First-principles data

crystal; symmetry; theory; elastic shear modulus [GPa]; Young's modulus E [GPa]
Ge2IrO6; Cmmm; r2SCAN meta-GGA; 128; 331